First-principles data

Formula	Case	Method	Remark	Energy change on adsorption of the intact molecule (negative if bound) [eV]
amorphous HfO2 with 6.7×10¹⁴ OH/cm²	WCl5 adsorbed, surface cell area 1.19 nm²	ωB97M-V//r²SCAN+rVV10	not checked against measurements; includes a rearrangement of the surface; one patch of a glass that a learned potential made	-3.22
amorphous Si3N4 with surface densities of 4.3 NH2 and 4.3 NH per nm²	MoCl5 adsorbed on a full inhibitor layer of benzenethiol (bound by PhSH + NH2* → C6H5S* + NH3; 3.4 per nm²), surface cell area 1.16 nm²	r²SCAN+rVV10	not checked against measurements; one patch of a glass that a learned potential made; the slab has a lower form	-0.59